Computed values

Task: estimate the HSE06 on r2SCAN geometries result for an O atom (bonded to 1 In, 1 Ga and 1 Zn; 2.65 Å from the defect) at interstitial H (charge -1; as a hydroxyl; nearest metals Ga at 2.3 Å, In at 2.5 Å, Ga at 2.5 Å, In at 2.6 Å and In at 2.9 Å) in amorphous 3:2:1 indium-gallium-zinc oxide (remark: such values missed their lab check; a learned potential made the glass; metals trap two of the electrons, and in HSE06 such forms are almost never as stable as charge +1; includes a lasting rearrangement of the glass).
Answer: C_Q (e²qQ/h) of ¹⁷O 4.30 MHz

Q: What does LAK on r2SCAN geometries give for an O atom (neighbours Ga at 1.85 Å (which has 4 O), Ga at 1.85 Å (4 O), Ga at 1.94 Å (4 O); 2.19 Å from the defect) at an O vacancy holding one H (charge +1; as H on metal; the missing O was bonded to 3 Ga; nearest metals Ga at 1.8 Å, Ga at 2.2 Å, Ga at 2.3 Å, Ga at 3.1 Å and Ga at 3.6 Å) in Ga₂O₃ in the amorphous phase (remark: such values missed their lab check; a learned potential made the glass)?
A: The C_Q (e²qQ/h) of ¹⁷O is 5.82 MHz and the electric field gradient asymmetry parameter is 0.15.

Q: What does r2SCAN give for an O atom (bonded to 2 In and 2 Zn at 1.93 to 2.23 Å) (the lower in coupling of 2 such) in a-In-Zn-O (cation ratio In:Zn = 1:2) (defect-free, quenched sample 7) (remark: such values missed their lab check; a learned potential made the glass)?
A: The C_Q (e²qQ/h) of ¹⁷O is -2.82 MHz and the electric field gradient asymmetry parameter is 0.64.

Task: estimate the HSE06 on r2SCAN geometries result for an O atom (bonded to 2 In and 1 Ga at 1.87 to 2.13 Å) in amorphous 3:1:1 indium-gallium-zinc oxide (defect-free, quenched sample 7) (remark: such values missed their lab check; a learned potential made the glass).
Answer: C_Q (e²qQ/h) of ¹⁷O 4.20 MHz

Q: What does r2SCAN give for an O atom (bonded to 2 In and 2 Ga; 3.41 Å from the defect) at interstitial H (charge +1; as a hydroxyl; nearest metals Ga at 2.5 Å, In at 2.6 Å, Ga at 2.6 Å, In at 2.7 Å and In at 2.9 Å) in amorphous In-Ga oxide (In:Ga = 1:2) (remark: such values missed their lab check; a learned potential made the glass)?
A: The C_Q (e²qQ/h) of ¹⁷O is 1.17 MHz and the electric field gradient asymmetry parameter is 0.68.

Task: estimate the r2SCAN result for an O atom (bonded to 2 Ga and 1 Zn; 3.69 Å from the defect) at an O vacancy holding one H (charge -1; as H on metal; the missing O was bonded to 3 Ga; nearest metals Ga at 1.7 Å, Ga at 1.7 Å, Ga at 1.7 Å, Ga at 3.5 Å and Ga at 3.7 Å) in amorphous In-Ga-Zn oxide (In:Ga:Zn = 1:4:1) (remark: such values missed their lab check; a learned potential made the glass; metals trap two of the electrons, and in HSE06 such forms are almost never as stable as charge +1).
Answer: C_Q (e²qQ/h) of ¹⁷O 4.67 MHz and electric field gradient asymmetry parameter 0.34

Task: estimate the r2SCAN result for an O atom (bonded to 1 Ga and 3 Zn; 3.43 Å from the defect) at an O vacancy (charge 0; the missing O was bonded to 2 Ga and 1 Zn; nearest metals Ga at 1.2 Å, Ga at 1.6 Å, Zn at 2.1 Å, Zn at 2.8 Å and Ga at 3.2 Å) in a-Ga-Zn-O (cation ratio Ga:Zn = 1:1) (remark: such values missed their lab check; a learned potential made the glass).
Answer: C_Q (e²qQ/h) of ¹⁷O 2.15 MHz and electric field gradient asymmetry parameter 0.78

Task: estimate the HSE06 on r2SCAN geometries result for an O atom (bonded to 2 Ga and 1 Zn; 3.47 Å from the defect) at an O vacancy (charge +2; the missing O was bonded to 2 Ga and 1 Zn; nearest metals Ga at 2.0 Å, Ga at 2.3 Å, Zn at 2.5 Å, Ga at 3.1 Å and Ga at 3.4 Å) in a-Ga-Zn-O (cation ratio Ga:Zn = 2:1) (remark: such values missed their lab check; a learned potential made the glass; includes a lasting rearrangement of the glass).
Answer: C_Q (e²qQ/h) of ¹⁷O -4.59 MHz

Task: estimate the LAK on r2SCAN geometries result for an O atom (bonded to 3 In and 1 Ga; 3.01 Å from the defect) at an O vacancy with one H 3.6 Å away (charge -1; as H on metal; the missing O was bonded to 2 In and 1 Ga; the metals nearest to the vacant site are Zn at 1.5 Å, In at 1.9 Å, Zn at 2.1 Å, Zn at 2.6 Å and Ga at 3.0 Å) in amorphous InGaZnO4 (cooled at 270 K/ps) (remark: such values missed their lab check; a learned potential made the glass; metals trap two of the electrons, and in HSE06 such forms are almost never as stable as charge +1; includes a lasting rearrangement of the glass).
Answer: C_Q (e²qQ/h) of ¹⁷O 1.97 MHz

Task: estimate the r2SCAN result for an O atom (bonded to 3 In and 1 Ga at 2.11 to 2.32 Å) in a-In-Ga-O (cation ratio In:Ga = 2:1) (defect-free, quenched sample 7) (remark: such values missed their lab check; a learned potential made the glass).
Answer: C_Q (e²qQ/h) of ¹⁷O -2.52 MHz and electric field gradient asymmetry parameter 0.67

Task: estimate the r2SCAN result for an O atom (bonded to 1 Ga and 2 Zn; 3.35 Å from the defect) at an O vacancy holding one H (charge +1; as H on metal; the missing O was bonded to 4 Zn; nearest metals Zn at 1.7 Å, Zn at 2.0 Å, Zn at 2.2 Å, Zn at 2.7 Å and Zn at 3.2 Å) in a-Ga-Zn-O (cation ratio Ga:Zn = 1:2) (remark: such values missed their lab check; a learned potential made the glass).
Answer: C_Q (e²qQ/h) of ¹⁷O 5.26 MHz and electric field gradient asymmetry parameter 0.33

Q: What does r2SCAN give for an O atom (bonded to 1 Ga and 2 Zn; 3.19 Å from the defect) at an O vacancy (charge 0; the missing O was bonded to 1 Ga and 3 Zn; nearest metals Zn at 1.6 Å, Ga at 1.6 Å, Zn at 2.4 Å, Zn at 2.4 Å and Ga at 3.2 Å) in a-Ga-Zn-O (cation ratio Ga:Zn = 1:5) (remark: such values missed their lab check; a learned potential made the glass)?
A: The C_Q (e²qQ/h) of ¹⁷O is 4.13 MHz and the electric field gradient asymmetry parameter is 0.55.

Q: What does LAK on r2SCAN geometries give for an O atom (bonded to 3 In and 1 Zn; 2.83 Å from the defect) at interstitial H (charge -1; as H on metal; nearest metals In at 1.8 Å, Zn at 2.7 Å, In at 2.9 Å, In at 3.3 Å and Ga at 3.3 Å) in amorphous 10:1:1 indium-gallium-zinc oxide (remark: such values missed their lab check; a learned potential made the glass; the structure isn't a minimum in HSE06; usually not the lowest form at this charge)?
A: The C_Q (e²qQ/h) of ¹⁷O is 3.15 MHz.

Task: estimate the r2SCAN result for an O atom (bonded to 1 In, 1 Ga and 2 Zn; 3.72 Å from the defect) at interstitial H (charge -1; as a hydroxyl; nearest metals Zn at 2.3 Å, Zn at 2.5 Å, Ga at 2.6 Å, Ga at 2.6 Å and Zn at 2.7 Å) in amorphous 1:3:6 indium-gallium-zinc oxide (remark: such values missed their lab check; a learned potential made the glass; it may ionize in a larger cell; metals trap two of the electrons, and in HSE06 such forms are almost never as stable as charge +1).
Answer: C_Q (e²qQ/h) of ¹⁷O 2.34 MHz and electric field gradient asymmetry parameter 0.81

Q: What does HSE06 on r2SCAN geometries give for an O atom (bonded to 1 In and 2 Ga; to 2 Ga without the defect; 3.19 Å from the defect) at interstitial H (charge +1; as a hydroxyl; nearest metals Ga at 2.5 Å, In at 2.6 Å, Zn at 2.7 Å, In at 2.8 Å and Ga at 2.8 Å) in amorphous In-Ga-Zn oxide (In:Ga:Zn = 2:3:1) (remark: such values missed their lab check; a learned potential made the glass)?
A: The C_Q (e²qQ/h) of ¹⁷O is 5.53 MHz.

Q: What does HSE06 on r2SCAN geometries give for an O atom (bonded to 3 In; to 4 In without the defect; 2.88 Å from the defect) at an O vacancy holding two H (charge 0; as two H on metals; the missing O was bonded to 2 In and 1 Zn; nearest metals Zn at 2.0 Å, In at 2.2 Å, In at 2.5 Å, Zn at 2.7 Å and In at 3.5 Å) in amorphous In-Zn oxide (In:Zn = 5:1) (remark: such values missed their lab check; a learned potential made the glass; includes a lasting rearrangement of the glass)?
A: The C_Q (e²qQ/h) of ¹⁷O is 3.22 MHz.